Simulation summary

DFT (r2SCAN) gives RbY2CuS4 (space group Cmcm) a static dielectric constant of 13.3.